| Crystal | Space group | experiment | Method | Calculated band gap [eV] |
|---|---|---|---|---|
| Sb2O3 | Fd-3m | band gap 4.2 eV (senarmontite) | HSE06 hybrid DFT | 4.14 |
| KCuH2 | R-3m | - | HSE06 hybrid DFT | 3.33 |